DFT results

## MoMnP2 (space group P-3m1)
MACE-MPA-0 (machine-learned potential) results
volume: 13.2 Å³ per atom

## Ti3NbN4 (space group R-3m)
DFT (PBEsol) results
volume: 9.6 Å³ per atom

## PtReSe4 (space group P3m1), at 0.5 GPa
DFT (PBE) results
total magnetic moment per atom: 0.15 Bohr magnetons per atom

## ScIn2AlO6 (space group P-6m2)
MACE-MPA-0 (machine-learned potential) results
lowest Γ-point phonon frequency excluding acoustic modes (imaginary reported as negative): 80.73 1/cm

## NbSSe, sheet
DFT (PBEsol) results
remark: doubtful
work function φ: 5.86 eV

## AsSbSeTe2 (space group Cm)
rev-vdW-DF2 results
remark: doubtful: the gap is so narrow that the bands may be crossed or inverted
computed band-gap energy: 0.12 eV

## InBPSb (space group R3m)
PET-OMat-S (machine-learned potential) results
second-order elastic constant C44: 34.12 GPa
Voigt-Reuss-Hill Poisson ratio ν_VRH: 0.244
H_V (empirical estimate): 6.348 GPa
longitudinal sound velocity v_l (polycrystalline): 4.893 km s⁻¹
polycrystalline shear wave velocity: 2.848 km s⁻¹
Debye temperature from elastic constants: 334.2 K

## GaSbSeTe2, sheet
DFT (PBEsol) results
mean distance to the closest neighbouring atom: 2.793 Å
z_max − z_min of the atomic positions: 6.766 Å
cell length a: 4.049 Å
average distance from the Ga site to its 6 nearest neighbors: 2.844 Å